Computed values

Calculations on an ultrathin sheet of SnSSe (bilayer, 180° twist, Se on top of Se) with PBE0@PBE yield a calculated direct gap Eg,dir of 2.628 eV. Calculations on an ultrathin sheet of ScSbSeTe2 (two monolayers stacked with a 180° twist, selenium above scandium) with PBE+D3(BJ) yield a calculated direct gap Eg,dir of 0.405 eV.